Computed values

## amorphous SiO2 with 4.1 OH/nm², reaction O-H* + MoCl5 → O-MoCl4* + HCl at a full inhibitor layer of acetic acid (bound by AcOH + OH* → C2H3O2* + H2O; 3.4 per nm²), 1.45 nm² cell, gas at 10 Pa
transition-state theory on optB88-vdW//r2SCAN+rVV10 results
remark: not checked against measurements; one patch of a glass that a learned potential made; the slab has a lower form; with estimated vibrations
log10 of the forward rate constant from the adsorbed state (s⁻¹) at 400 °C: -4.8

## bare Mo(110), reaction [C5H7O2]* + Ru(EtCp)2 → EtCp* + [C5H7O2]Ru(EtCp)* (Ru(EtCp)2 = bis(ethylcyclopentadienyl)ruthenium) at a full inhibitor layer of acetylacetone (enol) (bound by Hacac → C5H7O2* + ½ H2; 3.3 per nm²), 1.54 nm² cell, gas at 10 Pa
transition-state theory on optB88-vdW//r2SCAN+rVV10 results
remark: not checked against measurements; from a constrained structure, not a true saddle; with estimated vibrations
log10 of the forward rate constant from the adsorbed state (s⁻¹) at 250 °C: -36.0

## bare Cu(111), reaction Hf(OtBu)4 → C16H35HfO4* + H* (by C-H scission; Hf(OtBu)4 = tetrakis(tert-butoxo)hafnium) at a full inhibitor layer of acetylacetone (enol) (bound by Hacac → C5H7O2* + ½ H2; 2.7 per nm²), less one molecule per cell,, 1.48 nm² cell, gas at 10 Pa
transition-state theory on optB88-vdW//r2SCAN+rVV10 results
remark: not checked against measurements; the inhibitors move aside, over an unknown barrier; with estimated vibrations
log10 of the forward rate constant from the adsorbed state (s⁻¹) at 250 °C: -1.9

## amorphous HfO2 with 6.7 OH/nm², reaction Ru(tmm)(CO)3 → Ru(tmm)(CO)2* + CO (Ru(tmm)(CO)3 = tricarbonyl(trimethylenemethane)ruthenium) at a full inhibitor layer of butanethiol (bound by BuSH + OH* → C4H9S* + H2O; 3.3 per nm²), 1.19 nm² cell, gas at 10 Pa
transition-state theory on HSE06-D3(BJ)//r2SCAN+rVV10 results
remark: not checked against measurements; a structure isn't fully relaxed; from a constrained structure, not a true saddle; one patch of a glass that a learned potential made; with estimated vibrations
log10 of the forward rate constant from the adsorbed state (s⁻¹) at 250 °C: -25.2

## bare W(110) slab, reaction HfI4 → HfI3* + I* at a full inhibitor layer of (dimethylamino)trimethylsilane (bound by SiMe3(NMe2) → SiC5H14N* + ½ H2; 2.0 per nm²), 1.48 nm² cell, gas at 10 Pa
transition-state theory on rev-vdW-DF2//r2SCAN+rVV10 results
remark: not checked against measurements; from a constrained structure, not a true saddle; the inhibitors move aside, over an unknown barrier; the rate leaves out the wait in a deeper state, so may be far too fast; the top may be a constrained point on the way into the layer; with estimated vibrations
log10 of the forward rate constant from the adsorbed state (s⁻¹) at 250 °C: 11.3

## Ru(0001) surface covered by disordered RuO2 with 3.8 OH/nm² (Ru native-oxide model), reaction O-[C3H9Si]* + HfCl4 → O-HfCl3* + [C3H9Si]Cl at a full inhibitor layer of (dimethylamino)trimethylsilane (bound by SiMe3(NMe2) + H* → SiC3H9* + C2H7N; 2.5 per nm²), 1.57 nm² cell, gas at 10 Pa
transition-state theory on rev-vdW-DF2//r2SCAN+rVV10 results
remark: not checked against measurements; its electronic state is in doubt; one patch of a glass that a learned potential made; with estimated vibrations
log10 of the forward rate constant from the adsorbed state (s⁻¹) at 250 °C: -13.6

## bare Ru(0001) slab, reaction [C6H17N2Si]* + Ru(C6H6)(chd) → [C6H17N2Si]Ru(C6H6)* + chd (Ru(C6H6)(chd) = (benzene)(1,3-cyclohexadiene)ruthenium) at a full inhibitor layer of bis(dimethylamino)dimethylsilane (bound by SiMe2(NMe2)2 → SiC6H17N2* + ½ H2; 1.9 per nm²), 1.57 nm² cell, gas at 10 Pa
transition-state theory on optB88-vdW//r2SCAN+rVV10 results
remark: not checked against measurements; from a constrained structure, not a true saddle; the true top may be higher; with estimated vibrations
log10 of the forward rate constant from the adsorbed state (s⁻¹) at 250 °C: -12.9

## clean (001) surface of C54-TiSi2, reaction MoO2Cl2 → MoO2Cl* + Cl* at a full inhibitor layer of ethanol (bound by EtOH → C2H5O* + H*; 5.1 per nm²), 1.57 nm² cell, gas at 10 Pa
transition-state theory on optB88-vdW//r2SCAN+rVV10 results
remark: not checked against measurements; from a constrained structure, not a true saddle; the slab has a lower form; the top may be a constrained point on the way into the layer; with estimated vibrations
log10 of the forward rate constant from the adsorbed state (s⁻¹) at 400 °C: 9.1

## Si0.5Ge0.5(100)-(2×1) with the dangling bond of each dimer atom saturated by one Cl, reaction Si2H6 → SiH2(SiH3)* + H* (opening one of the surface's Si-Ge bonds), 1.22 nm² cell, gas at 10 Pa
transition-state theory on ωB97M-V//r2SCAN+rVV10 results
remark: r2SCAN+rVV10 missed its lab check on sticking probabilities; a lower path may exist; a lower, reacted state exists; one random arrangement of the alloy; with estimated vibrations
log10 of the forward rate constant from the adsorbed state (s⁻¹) at 250 °C: -7.3

## amorphous MoO3 with 4.1 OH per nm² (a model of molybdenum's native oxide), reaction [C2H3O2]* + Ru(tmm)(CO)3 → [C2H3O2]Ru(tmm)(CO)2* + CO (Ru(tmm)(CO)3 = tricarbonyl(trimethylenemethane)ruthenium) at a full inhibitor layer of acetic acid (bound by AcOH + OH* → C2H3O2* + H2O; 4.1 per nm²), less one molecule per cell,, 1.46 nm² cell, gas at 10 Pa
transition-state theory on optB88-vdW//r2SCAN+rVV10 results
remark: not checked against measurements; a structure isn't fully relaxed; an unconfirmed saddle; one patch of a glass that a learned potential made; the reference layer relaxed to a lower form; with estimated vibrations
log10 of the forward rate constant from the adsorbed state (s⁻¹) at 250 °C: -3.3

## bare TiN(100), reaction [C4H7O]* + Hf(NMe2)4 → NMe2* + [C4H7O]Hf(NMe2)3* (Hf(NMe2)4 = tetrakis(dimethylamido)hafnium) at a full inhibitor layer of butanal (bound by butanal → C4H7O* + ½ H2; 5.6 per nm²), less one molecule per cell,, 1.78 nm² cell, gas at 10 Pa
transition-state theory on rev-vdW-DF2//r2SCAN+rVV10 results
remark: not checked against measurements; an unconfirmed saddle; with estimated vibrations
log10 of the forward rate constant from the adsorbed state (s⁻¹) at 250 °C: -10.3

## OH-terminated a-WO3 (4.1 OH/nm²) as a model for tungsten native oxide, reaction O-[C3H9Si]* + HfCl4 → O-HfCl3* + [C3H9Si]Cl at a full inhibitor layer of (dimethylamino)trimethylsilane (bound by SiMe3(NMe2) + H* → SiC3H9* + C2H7N; 2.7 per nm²), 1.46 nm² cell, gas at 10 Pa
transition-state theory on rev-vdW-DF2//r2SCAN+rVV10 results
remark: not checked against measurements; from a constrained structure, not a true saddle; one patch of a glass that a learned potential made; with estimated vibrations
log10 of the forward rate constant from the adsorbed state (s⁻¹) at 250 °C: -9.0